We ran RPBE//rev-vdW-DF2 on the reaction Ru(dmpd)* → Ru(CH3C(CH)CHC(CH2)CH3)* + H* on Ru(10-15) (dmpd: 2,4-dimethylpentadienyl) and found that its barrier height from the adsorbed reactant to the transition state is 1.14 eV.